regular carbon-carbon bond close to the polar-face 4H-SiC/SiO2 interface in model 4, 1.1 Å into the 4H-SiC from interface 1, the Si face, (0001), of 4H-SiC against SiO2, total charge +1, reaction: among the atoms of C-H-C, a step that breaks C-H and forms C-C and O-H; HISS + transition-state theory with a kT/h prefactor (remark: one path at one site in one model; a more direct path may be much lower; not checked against measurements); common logarithm of the forward rate coefficient in s⁻¹, with zero-point correction, at 125 °C -3.5; common logarithm of the forward rate coefficient in s⁻¹, with zero-point correction, at 400 °C 3.4
α-Al2O3 [R-3c], Au on Al's site, net spin 2 μB at charge 0 and 1 μB at charge -1; HSE06 (remark: such values missed their lab check); E_rel (q = 0, from the q = -1 geometry) 1.35 eV; Huang–Rhys factor in charge state 0, starting from the geometry of charge state -1 32; effective phonon energy ħΩ in charge state 0, along the 0/-1 configuration coordinate 33 meV; E_rel (q = -1, from the q = 0 geometry) 1.43 eV; Huang–Rhys factor in charge state -1, starting from the geometry of charge state 0 36; effective phonon energy ħΩ in charge state -1, along the 0/-1 configuration coordinate 32 meV
dissociation of Ta(CH3)(NH)Cl* into Ta(CH3)(NH)* and Cl* on N-terminated ε-TaN(10-11); harmonic transition-state theory on optB88-vdW//rev-vdW-DF2 (remark: the same calculation in rev-vdW-DF2 missed its lab check on barriers; an earlier saddle may be higher); log10 of the forward rate constant in s⁻¹ at 200 °C 3.8; log10 of the forward rate constant in s⁻¹ at 300 °C 5.4; log10 of the forward rate constant in s⁻¹ at 400 °C 6.6; 300 °C reverse rate constant per site at unit coverages, log10(k/s⁻¹) 6.6
ligand redistribution HfF4(g) + SiH(CH3)3(g) → HfHF3(g) + SiF(CH3)3(g); transition-state theory with Eckart tunneling on r2SCAN-D4//ωB97X-D3(BJ) (remark: not checked against measurements); log10(k∞/cm³ molecule⁻¹ s⁻¹) at 100 °C -25.0; log10(k∞/cm³ molecule⁻¹ s⁻¹) at 200 °C -22.8; log10(k∞/cm³ molecule⁻¹ s⁻¹) at 300 °C -21.3; log10(k∞/cm³ molecule⁻¹ s⁻¹) at 400 °C -20.3